| Compound | Symmetry | Functional | Remark | Formation energy [eV/atom] |
|---|---|---|---|---|
| Ag2Au2AsP3O8 | Pm | rev-vdW-DF2 | - | -1.04 |
| BiK₂Rb | No. 187 | PET-MAD-S 1.6 (machine-learned potential) | - | -0.52 |
| Ca3In2As4 | C2/m | hybrid DFT (HSE06) | - | -0.92 |
| RhPd4Zn5 | P4/mmm | BEEF-vdW | doubtful: it includes the strain energy of another functional's geometry | -0.51 |